DFT-r2SCAN predicts that the complex formed by a substitutional hafnium impurity at the germanium site and the oxygen vacancy in α-quartz GeO$_{2}$ (net charge +2 e) has a Bader effective charge of an individual O atom at a distance of 2.3 Å from the defect center of -1.19 e, a Bader effective charge of an individual O atom at a distance of 2.7 Å from the defect center of -1.22 e, a Bader effective charge of an individual Ge atom at a distance of 2.8 Å from the defect center of 2.48 e, a Bader effective charge of an individual O atom at a distance of 2.8 Å from the defect center of -1.23 e, an O Bader charge averaged over 2 atoms located 3.0 Å from the center of the defect of -1.23 e and a Bader effective charge of an individual O atom at a distance of 3.2 Å from the defect center of -1.27 e.